polar orthorhombic (Pca2_1) ZrO2, La on 3.12% of cation sites, Al on 3.12% of cation sites, compensating O vacancies on 1.56% of O sites, stress-free, one quasi-random Zr30LaAlO63 cell
functional: DFT (r2SCAN)
remark: not checked against measurements
a: 5.284 angstrom
b-axis length: 5.061 angstrom
unit-cell dimension along the c axis: 5.117 angstrom

amorphous SiO2 with 4.1 OH per nm², reaction imidazole → N2C3H3* + H* (by N-H scission, opening one of the surface's Si-O bonds), 1.45 nm² cell, gas at 10 Pa
functional: transition-state theory on ωB97M-V//r2SCAN+rVV10
remark: r2SCAN+rVV10 missed its lab check on sticking probabilities; one patch of a glass that a learned potential made; the product can fall back, so it assumes a further step that takes 1 s; the slab has a lower form; with estimated vibrations
log10 of the net turnover frequency in s⁻¹ at 150 °C, neglecting competing reactions: -15.5
log10 of the net turnover frequency in s⁻¹ at 250 °C, neglecting competing reactions: -12.7
log10 of the net turnover frequency in s⁻¹ at 350 °C, neglecting competing reactions: -12.9
log10 of the net turnover frequency in s⁻¹ at 450 °C, neglecting competing reactions: -13.2

gas-phase dissociation AlMe(OiPr) → Al(OiPr) + CH3
functional: B2GP-PLYP-D3(BJ)//ωB97X-D3(BJ)
remark: not checked against measurements
BDE(0 K): 1.34 eV

gas-phase reaction Fe(acnac)3 → Fe(acnac)2 + acnac, acnac: 4-methylamino-3-penten-2-onato
functional: a collision-limit estimate on ωB97M-V//PBE0-D3(BJ)
remark: not checked against measurements; the functionals disagree widely; a ground state's spin is unsure
upper bound on log10(k∞/s⁻¹) at 200 °C: 3.4
upper bound on log10(k∞/s⁻¹) at 300 °C: 6.9
upper bound on log10(k∞/s⁻¹) at 400 °C: 9.4

bond scission of adsorbed MoO(OH)Cl2 that gives MoO2Cl2* and H* on molybdenum (321)
functional: harmonic transition-state theory on r2SCAN+rVV10//rev-vdW-DF2
remark: the same calculation in rev-vdW-DF2 missed its lab check on barriers
base-10 logarithm of the forward reaction rate constant in s⁻¹ at 200 °C: 5.4
base-10 logarithm of the forward reaction rate constant in s⁻¹ at 300 °C: 6.7
base-10 logarithm of the forward reaction rate constant in s⁻¹ at 400 °C: 7.6
log₁₀(k_−1/s⁻¹), reverse step, per site with θ = 1 for each reacting adsorbate, T = 300 °C: -1.5

the gas-phase ion-pair formation e⁻ + InHFCl → InFCl⁺ + H⁻ + e⁻
functional: r2SCAN-D4//ωB97X-D3(BJ)
remark: not checked against measurements
thermodynamic energy threshold E_thr at 0 K: 10.70 eV

loss of S⁻ from WSF4 on gas-phase electron attachment to leave neutral WF4
functional: CCSD(T)//ωB97X-D3(BJ)
remark: not checked against measurements
thermodynamic energy threshold E_thr at 0 K: 2.83 eV

vacant O site in amorphous In–Ga oxide (In:Ga = 1:5), 180-atom sample no. 3
functional: HSE06 + transition-state theory with r2SCAN prefactors
remark: a learned potential made the glass; not checked against measurements; corrected for the glass's own relaxation
diffusion activation energy of the defect (charge state +2, 100–400 °C): 1.79 eV
base-10 logarithm of the diffusivity prefactor D0 in cm²/s in the +2 charge state, 100–400 °C: -1.6

zincite (zinc oxide), H dopant on an O site
functional: r2SCAN with HSE06 band edges
remark: this method missed its lab check
most positive stable charge state: 1 e
minimum stable charge state: 0.00 e

amorphous HfO2 with 6.7 OH per nm², tetrakis(ethylmethylamido)hafnium adsorbed on a full inhibitor layer of acetylacetone (enol) (bound by Hacac + OH* → C5H7O2* + H2O; 3.3 per nm²), less one molecule per cell,, 1.19 nm² cell
functional: rev-vdW-DF2//r2SCAN+rVV10
remark: not checked against measurements; crowded by its periodic images; one patch of a glass that a learned potential made
molecular ΔE_ads (negative for binding): -0.80 eV

pristine Cu(111), reaction MoCl5 → MoCl5* (between the inhibitors) at a full inhibitor layer of acetic acid (bound by AcOH → C2H3O2* + ½ H2; 6.7 per nm²), less one molecule per cell,, 1.48 nm² cell, gas at 10 Pa
functional: transition-state theory on rev-vdW-DF2//r2SCAN+rVV10
remark: not checked against measurements; from a constrained structure, not a true saddle; the adsorbed precursor is ionized, so this holds only at about one per cell; the inhibitors move aside, over an unknown barrier; the product can fall back, so it assumes a further step that takes 1 s; the top may be a constrained point on the way into the layer; with estimated vibrations
log10 of the net turnover frequency in s⁻¹ at 250 °C, neglecting competing reactions: 0.3
log10 of the net turnover frequency in s⁻¹ at 400 °C, neglecting competing reactions: -2.8
log10 of the net turnover frequency in s⁻¹ at 550 °C, neglecting competing reactions: -4.7

amorphous 2:1:3 indium-gallium-zinc oxide, Zn atom (neighbours O at 1.92, 1.99 and 2.00 Å; nearest metal Zn at 2.80 Å; 3.41 Å from the defect) at an O vacancy (charge +2; the missing O was bonded to 2 In, 1 Ga and 1 Zn; nearest metals In at 2.2 Å, Ga at 2.3 Å, In at 2.3 Å, Zn at 2.9 Å and Zn at 3.4 Å)
functional: r2SCAN ΔSCF
remark: not checked against measurements; a learned potential made the glass; includes a lasting rearrangement of the glass; without the cell's charged background, about 0.2 eV higher per unit of positive charge
Zn 2p binding energy relative to the average for zinc in the defect-free film: 0.70 eV

Nb on W's site in free-standing monolayer WSe2 (2H) under 2% biaxial tension
functional: dielectric-dependent range-separated hybrid r2SCAN
remark: such values missed their lab check
(0/-1) charge transition level above the VBM: 0.81 eV
(0/-1) charge transition level below the CBM: 1.47 eV
(0/-1) transition level referenced to vacuum: -5.03 eV

the gas-phase reaction BH2N(C(CH3)(NCH(CH3)2))(CH(CH3)2) → BH2N(C(CH3)(NCHCH3))(CH(CH3)2) + CH3
functional: RPBE//PBE0-D3(BJ)
remark: not checked against measurements
reaction enthalpy at 298 K: 262.0 kJ mol⁻¹

hydroxylated monoclinic-phase ZrO2 (-111), bridging OH site density 4.5 per nm², reaction O-Zr(NMe2)3* + O3 → O-Zr(NMe2)2(NMeCH2-OOOH)* (oxidant's insertion; following O-H* + Zr(NMe2)4 → O-Zr(NMe2)3* + HNMe2; the grafted Zr is bonded to two O of the surface), 1.33 nm² cell
functional: ωB97M-V//r2SCAN+rVV10
remark: not checked against measurements; an electron probably moves on adsorption; the surface has already gained unpaired spins
adsorption energy of the reactant before it reacts (negative values mean binding): -1.37 eV

bond scission of adsorbed RuHOF3 that gives RuOF3* and H* on ruthenium (0001)
functional: rev-vdW-DF2
remark: further bonds break past the saddle
Ru-H bond length in the transition state (breaking bond): 2.21 angstrom
magnitude of the imaginary frequency at the transition state in the rigid-slab approximation: 577 cm⁻¹
net charge on the adsorbate at the saddle point (Bader partitioning): -1.39 e
E_ZPE(TS) − E_ZPE(IS): -0.08 eV